Calculated properties

In₇As₂Sb₅ (No. 12) | PBEsol | density of states within about 0.4 eV of the Fermi level 0.543 states/eV per atom
CoIr₃ (No. 12), palladium substitutional on iridium (Pd_Ir) (next to 3 Co and 9 Ir), 1-in-27 replacement | r²SCAN | density of states within about 0.4 eV of the Fermi level 0.961 states/eV per atom | spin polarisation near the Fermi level -17.07 % | net spin moment of the cell 16.93 μB | largest spin moment on one atom 1.936 μB
CuAgRuO₄ (No. 74), iridium substitutional on ruthenium (Ir_Ru), 1-in-4 replacement | TM | density of states within about 0.4 eV of the Fermi level 0.410 states/eV per atom | spin polarisation near the Fermi level -12.33 % | net spin moment of the cell 6.11 μB | largest spin moment on one atom 1.580 μB
PtIrBaO₆ (No. 149), neutral barium self-interstitial (Baᵢ), 27-atom simulation cell | PBEsol (remark: doubtful: the moment doesn't fit the electron count, so bands are partly filled on this k-mesh) | density of states within about 0.4 eV of the Fermi level 0.549 states/eV per atom | spin polarisation near the Fermi level -9.54 % | net spin moment of the cell 3.568 μB | largest spin moment on one atom 0.478 μB
Cu₃MoSe₄ (No. 215), neutral copper-on-selenium antisite (Cu_Se), 32-atom simulation cell | HSE03 | density of states within about 0.4 eV of the Fermi level 0.471 states/eV per atom
Ti₇CN₆ (No. 12), neutral titanium monovacancy (V_Ti) (site 4 of 4), 42-atom simulation cell | HSEsol | density of states within about 0.4 eV of the Fermi level 0.256 states/eV per atom
Sc₂NO (No. 166) | r2SCAN-L | density of states within about 0.4 eV of the Fermi level 0.272 states/eV per atom
GaPt₂Mg (No. 139), neutral gallium monovacancy (V_Ga), 32-atom simulation cell | rMS-RPBEl | density of states within about 0.4 eV of the Fermi level 0.221 states/eV per atom
AlCr₇VTa₃ (No. 156) | GAM | density of states within about 0.4 eV of the Fermi level 0.837 states/eV per atom
SnCo₂Fe₄Si (No. 115), manganese substitutional on iron (Mn_Fe) (13-fold site), 1-in-16 replacement | PBEsol | density of states within about 0.4 eV of the Fermi level 0.772 states/eV per atom | spin polarisation near the Fermi level -13.16 % | net spin moment of the cell 39.09 μB | largest spin moment on one atom 2.777 μB
Sn₆Nb₆Ca (No. 191) | HSE06 | density of states within about 0.4 eV of the Fermi level 0.354 states/eV per atom
BaLaAl2O6 (Fm-3m), neutral La vacancy, 40-atom cell | MS-B86bl | density of states within about 0.4 eV of the Fermi level 0.749 states/eV per atom
Al₂Ag₂Co (No. 107), gallium substitutional on aluminum (Ga_Al) (12-fold site), 1-in-10 replacement | TM | density of states within about 0.4 eV of the Fermi level 0.443 states/eV per atom | spin polarisation near the Fermi level -15.47 % | net spin moment of the cell 3.948 μB | largest spin moment on one atom 0.867 μB
Pd₅MnAs (No. 123) | MS-B86bl | density of states within about 0.4 eV of the Fermi level 0.352 states/eV per atom | spin polarisation near the Fermi level 27.52 % | largest spin moment on one atom 4.173 μB
Mn₂W (No. 227) | HSE06 | density of states within about 0.4 eV of the Fermi level 0.830 states/eV per atom
SnGa₃Cu₄Sr₂ (No. 115), palladium substitutional on copper (Pd_Cu) (site 3 of 3), 25% Pd doping | PBEsol | density of states within about 0.4 eV of the Fermi level 0.472 states/eV per atom
Al₁₂NiRu (No. 38) | LDA | density of states within about 0.4 eV of the Fermi level 0.407 states/eV per atom
NbTe5 (Cmcm), neutral Te-on-Nb antisite, 36-atom cell | mBEEF | density of states within about 0.4 eV of the Fermi level 0.387 states/eV per atom
Mg4PbP2As2 (P4/mmm) | r2SCAN+rVV10 | density of states within about 0.4 eV of the Fermi level 0.482 states/eV per atom
SnAg₄Ba₂Ge₃ (No. 115) | r2SCAN+SOC | density of states within about 0.4 eV of the Fermi level 0.468 states/eV per atom
Rh₅Ge₂Si (No. 55) | HSE06 | density of states within about 0.4 eV of the Fermi level 0.386 states/eV per atom
NiFe₈Y₃ (No. 166), neutral nickel-on-iron antisite (Ni_Fe) (7-fold site), 36-atom simulation cell | PBEsol | density of states within about 0.4 eV of the Fermi level 1.052 states/eV per atom | spin polarisation near the Fermi level -26.38 % | net spin moment of the cell 46.35 μB | largest spin moment on one atom 2.293 μB
GaZnMgY₃ (No. 8) | HSE06 | density of states within about 0.4 eV of the Fermi level 0.532 states/eV per atom | energy of mixing from Y3Zn2Ga and Y3Mg2Ga in the P-3m1 structure -10.62 meV/atom
Al₇Cu₅Zr (No. 5), neutral aluminum-on-copper antisite (Al_Cu) (next to 6 Al and 4 Cu), 26-atom simulation cell | r²SCAN | density of states within about 0.4 eV of the Fermi level 0.258 states/eV per atom
La₄Sr (No. 139), europium substitutional on strontium (Eu_Sr), 1-in-5 replacement | r²SCAN (remark: doubtful: the cells may be in different spin or electronic states, so their differences needn't come from the stated change) | density of states within about 0.4 eV of the Fermi level 1.198 states/eV per atom
BaCaN4 (C2), neutral Ca interstitial, 24-atom cell | HSE06 | density of states within about 0.4 eV of the Fermi level 0.306 states/eV per atom
Ni₂HfSi₂ (No. 139), zinc substitutional on silicon (Zn_Si), 1-in-10 replacement | BEEF-vdW | density of states within about 0.4 eV of the Fermi level 0.602 states/eV per atom
Pd2AgSn4 (R-3m), As substituting for Sn (10-fold site), 1 in 16 | vdW-DF-cx | density of states within about 0.4 eV of the Fermi level 0.390 states/eV per atom
Ga₄AuPtRh₈Fe₂ (No. 139) | r²SCAN (remark: doubtful: it relaxed to a cell whose proportions differ from the given one's by over 8%) | density of states within about 0.4 eV of the Fermi level 0.508 states/eV per atom | spin polarisation near the Fermi level -23.91 % | shear modulus (Hill average) 63.06 GPa | Young's modulus (Hill average) 172.3 GPa | highest zone-centre vibration of the computed cell 260.3 cm⁻¹ | largest spin moment on one atom 3.435 μB
TaMo3S7Te (P3m1) | N12 | density of states within about 0.4 eV of the Fermi level 0.246 states/eV per atom
Zr7As4 (P-1) | HSE12s | density of states within about 0.4 eV of the Fermi level 0.532 states/eV per atom
SnZr₆Mg (No. 187) | SCAN+rVV10 | density of states within about 0.4 eV of the Fermi level 0.859 states/eV per atom